Crystal  Symmetry  System  Functional  Remark  Result
Al5Ti2  C2/m  (100) slab, 5.7 Å slab  PBEsol  -  work function 3.5 eV
FePdOTe  P4/nmm  (101) slab, 3.5 Å slab  PBEsol+SOC  -  largest orbital moment on one atom, in size 0.035 μB
Rh2SrO6  P-31m  -  r2SCAN+D3(BJ)-ATM  doubtful: it includes the strain energy of another functional's geometry  formation energy -1.3 eV/atom
V2HfO6  C2/m  (110) slab, 9.7 Å slab  PBEsol  -  electron affinity 4.4 eV
Ga2InAu4  R-3m  (10-11) slab, 7.3 Å slab  r2SCAN  -  mean distance to the nearest neighbour 2.616 Å; distance between the film's outermost nuclei 5.450 Å; shortest distance between two atoms 2.519 Å
Nb3TiC2Sn2  P3m1  neutral Ti-on-Nb antisite (site 3 of 3), 32-atom host supercell, chemical potentials taken from the elemental phases  r2SCAN  -  formation energy -0.6 eV
GaAg2Ca  R-3m  -  MGGAC  -  density of states within about 0.2 eV of the Fermi level 0.373 states/eV per atom; mean Fermi velocity 8.325 10⁵ m/s
NiV  P4/mmm  (110) slab, 5.3 Å slab  PBEsol  -  calculated band gap 0.0 eV
Rh2YCa  P4/mmm  (110) slab, 7.1 Å slab  r2SCAN+D3(BJ)-ATM  -  work function 3.6 eV
Ag5Y2Mg  I4/mmm  neutral vacancy on the Ag sublattice (next to 8 Ag, 4 Mg and 2 Y), periodic cell with 32 atoms  PBEsol  -  density of states within about 0.4 eV of the Fermi level 0.568 states/eV per atom
Ni2YSiP  I4mm  (100) slab, 7.7 Å slab  HSEsol  doubtful: it includes the strain energy of another functional's geometry  surface energy 2.0 J/m2
Hg4Cd2MgTe7  P1  substitutional In impurity at the Hg site (site 2 of 4), site fraction 1/8  rev-vdW-DF2  doubtful: it includes the strain energy of another functional's geometry  substitution energy -0.1 eV
In2MgGeN4  I-42m  substitutional Al impurity at the Mg site, site fraction 1/5  r2SCAN  doubtful  substitution energy 0.1 eV
Sn2ZnPdSr  P4/nmm  (100) slab, 9.1 Å slab  PBEsol  -  surface energy 0.9 J/m2
Ni9Ti2Zr  R-3m  (0001) slab, 18.7 Å slab  LDA  doubtful: it includes the strain energy of another functional's geometry  surface energy 2.6 J/m2
Si2C  I-4m2  -  MS0  -  density of states within about 0.2 eV of the Fermi level 0.074 states/eV per atom